First-principles data

| formula | case | functional | remark | result |
|---|---|---|---|---|
| a-ZrO2/a-Al2O3 stack | O atom (bonded to 1 Al at 1.76 Å and 2 Zr at 2.00 to 2.39 Å; 2.1 Å from the defect's centre; 0.4 Å into the amorphous ZrO2 from the interface) at an O vacancy (charge +1; spin moment 1 μB; 0.5 Å into the amorphous Al2O3 from the interface) in a stack | r2SCAN ΔSCF on HSE06 geometries | atoms' shifts narrowly missed their lab check; one small model of the interface; the mean of any spin-split line | XPS binding-energy shift of O 1s from the same atom's defect-free value 0.28 eV |
| amorphous oxide of In and Zn in the atomic ratio 1:3 | O atom (neighbours Zn at 1.94 Å (which has 4 O), Zn at 2.00 Å (3 O), Zn at 2.00 Å (4 O), Zn at 2.13 Å (4 O); 2.59 Å from the defect) at an O vacancy (charge 0; the missing O was bonded to 4 Zn; nearest metals Zn at 1.6 Å, Zn at 1.8 Å, Zn at 1.9 Å, Zn at 2.1 Å and Zn at 3.5 Å) | LAK ΔSCF on r2SCAN geometries | not checked against measurements; a learned potential made the glass | O 1s XPS binding energy shift vs. the mean over O atoms in the defect-free film 0.22 eV |
| clean amorphous HfO2 | O atom (in C2H3O2; bonded to C; accepting an H bond from O) of reacted acetic acid (split into C2H3O2 (on Hf) and H (on O)), surface coverage 0.84 nm⁻² | PBEsol ΔSCF on r2SCAN+rVV10 geometries | not checked against measurements; one small patch, and a learned potential made the glass; other products may be lower | EB(O 1s) − EB(O 1s, O bonded to C in AcOH gas) -1.22 eV |
| A-type lanthanum(III) oxide | vacancy-Zr pair (V_La–Zr_La), charge -2, atom: O with 1 Zr at 2.08 Å and 3 La at 2.48 to 2.92 Å, 2.1 Å from the defect | PBEsol ΔSCF on r2SCAN geometries | such values missed their lab check | O 1s BE shift referenced to the same crystallographic site in the pristine host -0.09 eV; O 1s XPS chemical shift vs. the mean of all oxygen sites in the defect-free crystal -0.34 eV |